First-principles data

Crystal  Space group  System  Functional  Remark  Result
In2O3  Pbcn  -  r²SCAN  -  net magnetic moment μ 0.00 μ_B/atom
RuLa3 (0 0 1)  Pnma  -  PBE  -  vacuum work function 2.98 eV
Cu4Ba7S4 (0001)  P-3m1  -  PBE  -  vacuum work function 2.28 eV
4H-SiC, doped with 10^19.25 cm⁻³ Al, grown at 1870 °C with anion share 1  -  -  Ours   (r²SCAN)  in holes, at the solubility limit  log10 doping limit (cm⁻³) 20.34
CaPaRu2  Fm-3m  (311) surface, another cut  r²SCAN  -  surface energy γ 1.01 J/m2
Ga4TlAs3S2  P-4m2  -  r²SCAN+rVV10  -  net magnetic moment μ 0.00 μ_B/atom
YPd2Bi  Fm-3m  compare: mixture  PBEsol  -  volume V from the PBE functional revised for solids (PBEsol) 19.93 Å³ per atom; PBEsol formation enthalpy ΔHf at 0 K -0.759 eV atom⁻¹
ErRh2B2C  I4/mmm  -  r²SCAN  -  mean atomic volume 12.1 Å³ per atom